| Formula | Space group | System | Method | Remark | Result |
|---|---|---|---|---|---|
| gaseous Si(tBu)Cl3 | - | name: (tert-butyl)trichlorosilane | ωB97X-D3(BJ) | - | Si Hirshfeld charge 0.35 e; Hirshfeld charge q(tBu) -0.03 e; charge on each chlorine atom by Hirshfeld partitioning -0.11 e |
| Rh2Si | Pnma | (110) surface, outer planes as cut: Rh/Rh/Si/Si at depths of 0.0/0.4/0.6/0.8 Å, axes: 5.5 × 3.9 × 7.4 Å | rev-vdW-DF2 | not checked against measurements | work function 4.9 eV |
| a-InGaZnO4 | - | In atom (bonded to 6 O; 3.92 Å from the defect) at an O vacancy (charge 0; the missing O was bonded to 1 In and 3 Zn; nearest metals Zn at 1.6 Å, In at 1.7 Å, Zn at 1.8 Å, Zn at 2.8 Å and Zn at 3.3 Å) | r2SCAN | not checked against measurements; a learned potential made the glass; includes a lasting rearrangement of the glass; with the core hole its sign may differ | In 1s binding energy shift in the initial-state approximation, relative to the In mean in the pristine film -0.23 eV; change in the atom's initial-state In 1s binding energy on introducing the defect 0.00 eV |
| wurtzite AlN:C,O (4.17% C and 4.17% O on an anion-site basis) | - | fully relaxed Al48C2N44O2 supercell, single-domain | PBEsol | the same calculation in r2SCAN+rVV10 missed its lab check | d33 piezoelectric coefficient 6.7 pm/V; d31 piezoelectric coefficient -2.7 pm/V; d15 piezoelectric coefficient -3.0 pm/V; clamped-film piezoelectric coefficient d33,f along c 5.01 pm/V |